formula  symmetry  functional  permittivity at 633 nm (ε1)  permittivity at 633 nm (ε2)
Ba$_2$MgNiIn$_6$  #166  r²SCAN  -14  24